First-principles data

interstitial H near the interface of amorphous SiO2 on amorphous InGaZnO4, 6.0 Å into the amorphous SiO2 from interface 2, bonded to 1 O at charge +1, bonded to 1 Si at charge -1 by DFT-HSE06 (remark: one site in one model; one charge is only metastable; its depth differs with its charge; this method missed its lab check; includes rebonding) -> mass-weighted displacement ΔQ between charge states +1 and -1 13.9 amu^½ Å
monoclinic HfO2 (space group P21/c), F on O's site next to a vacancy of O, on the O site with 3 Hf neighbours at a mean 2.08 Å and the O site with 3 Hf neighbours at a mean 2.08 Å, net spin 0 μB at charge +3 and 1 μB at charge +2 by DFT-HSE06 (remark: the pair isn't bound at some charges) -> mass-weighted displacement ΔQ between charge states +3 and +2 3.70 amu^½ Å, largest atomic displacement between the +3 and +2 charge states 0.23 Å
alpha-quartz SiO2 (space group P3_221), pair made of an oxygen-site vacancy and tin substituting for silicon (V_O–Sn_Si), net spin 0 μB at charge 0 and 1 μB at charge -1 by DD-r2SCAN -> mass-weighted displacement ΔQ between charge states 0 and -1 5.90 amu^½ Å, largest atomic displacement between the 0 and -1 charge states 0.54 Å
β-Si3N4, carbon in an interstitial position (C_i), net spin 1 μB at charge -1 and 0 μB at charge -2, in a metastable form at charge -1 by DD-r2SCAN -> mass-weighted displacement ΔQ between charge states -1 and -2 2.96 amu^½ Å, largest atomic displacement between the -1 and -2 charge states 0.51 Å
diamond cubic Si (space group Fd-3m), interstitial Cu, net spin 0 μB at charge +1 and 1 μB at charge 0 by DD-r2SCAN -> mass-weighted displacement ΔQ between charge states +1 and 0 0.24 amu^½ Å, largest atomic displacement between the +1 and 0 charge states 0.01 Å
4H-SiC (space group P63mc), S on Si's site, on the quasi-cubic site of Si, net spin 1 μB at charge +1 and 0 μB at charge 0 by DFT-HSE06 (remark: the same atoms are lower as another defect) -> mass-weighted displacement ΔQ between charge states +1 and 0 0.92 amu^½ Å, largest atomic displacement between the +1 and 0 charge states 0.13 Å
sinoite (Si2N2O), silicon-site vacancy (V_Si), net spin 1 μB at charge +1 and 0 μB at charge 0 by DD-r2SCAN -> mass-weighted displacement ΔQ between charge states +1 and 0 1.75 amu^½ Å, largest atomic displacement between the +1 and 0 charge states 0.23 Å
alpha-Al2O3 (space group R-3c), oxygen-site vacancy (V_O), net spin 1 μB at charge +1 and 0 μB at charge 0 by DFT-r2SCAN -> mass-weighted displacement ΔQ between charge states +1 and 0 1.87 amu^½ Å, largest atomic displacement between the +1 and 0 charge states 0.21 Å
β-Ga2O3 (space group C2/m), mercury substituting for gallium (Hg_Ga), on the Ga site with 6 O neighbours at a mean 2.00 Å, net spin 2 μB at charge +1 and 1 μB at charge 0 by DFT-r2SCAN -> mass-weighted displacement ΔQ between charge states +1 and 0 1.93 amu^½ Å, largest atomic displacement between the +1 and 0 charge states 0.16 Å
an O vacancy near the interface of amorphous Al2O3 on amorphous InGaZn4O7, 5.0 Å into the amorphous InGaZn4O7 from interface 1, at a site bonded to 1 Ga + 3 Zn by DFT-HSE06 (remark: one site in one model; the glass itself may hold the carrier; includes a wider rearrangement of the stack; a lower structure may be missing; this method missed its lab check; includes rebonding) -> mass-weighted displacement ΔQ between charge states +2 and 0 42.5 amu^½ Å
near-interface H interstitial in Si4O5N2/Si(001), 1.9 Å into the amorphous Si4O5N2 from interface 2, bonded to 1 N at charge +1, bonded to 1 Si at charge -1 by DFT-HSE06 (remark: one site in one model; a metastable level; its depth differs with its charge; this method missed its lab check; includes rebonding) -> mass-weighted displacement ΔQ between charge states 0 and -1 9.4 amu^½ Å
InGaZnO4 (space group P2/m), nitrogen substituting for oxygen (N_O), with its cations ordered, on the O site with 2 Ga + 2 Zn neighbours at a mean 1.99 Å, net spin 2 μB at charge +1 and 1 μB at charge 0, in a metastable form at charge 0 by DFT-HSE06 (remark: one charge is never the lowest (negative U)) -> mass-weighted displacement ΔQ between charge states +1 and 0 2.12 amu^½ Å, largest atomic displacement between the +1 and 0 charge states 0.12 Å
zinc-blende SiGe (space group F-43m), interstitial B, an ordered alloy, net spin 0 μB at charge +1 and 1 μB at charge 0, in a metastable form at charge 0 by DFT-HSE06 (remark: one charge is never the lowest (negative U)) -> mass-weighted displacement ΔQ between charge states +1 and 0 1.90 amu^½ Å, largest atomic displacement between the +1 and 0 charge states 0.23 Å
GaN, silicon substituting for nitrogen (Si_N), net spin 2 μB at charge +1 and 1 μB at charge 0 by HISS (remark: one charge is never the lowest (negative U); the same atoms are lower as another defect) -> mass-weighted displacement ΔQ between charge states +1 and 0 1.60 amu^½ Å, largest atomic displacement between the +1 and 0 charge states 0.09 Å
wurtzite AlN (space group P63mc), interstitial C, net spin 1 μB at charge -1 and 0 μB at charge -2, in a metastable form at charge -1 by DFT-r2SCAN -> mass-weighted displacement ΔQ between charge states -1 and -2 1.24 amu^½ Å, largest atomic displacement between the -1 and -2 charge states 0.11 Å
GaAs, iridium in an interstitial position (Ir_i), net spin 1 μB at charge 0 and 0 μB at charge -1 by DFT-r2SCAN -> mass-weighted displacement ΔQ between charge states 0 and -1 5.88 amu^½ Å, largest atomic displacement between the 0 and -1 charge states 0.32 Å
Ge, germanium self-interstitial (Ge_i), net spin 0 μB at charge +2 and 1 μB at charge +1 by DFT-HSE06 (remark: one charge is never the lowest (negative U)) -> mass-weighted displacement ΔQ between charge states +2 and +1 10.73 amu^½ Å, largest atomic displacement between the +2 and +1 charge states 0.95 Å
near-interfacial nitrogen vacancy in the Si3N4/Si(001) system, 3.3 Å into the amorphous Si3N4 from interface 2, at a site bonded to 3 Si by DFT-HSE06 (remark: one site in one model; this method missed its lab check; includes rebonding) -> mass-weighted displacement ΔQ between charge states 0 and -1 7.1 amu^½ Å
HfSiO4 (space group I41/amd), vacancy of Si, net spin 1 μB at charge -1 and 2 μB at charge -2, in a metastable form at charge -2 by HISS (remark: one charge is never the lowest (negative U)) -> mass-weighted displacement ΔQ between charge states -1 and -2 3.75 amu^½ Å, largest atomic displacement between the -1 and -2 charge states 0.18 Å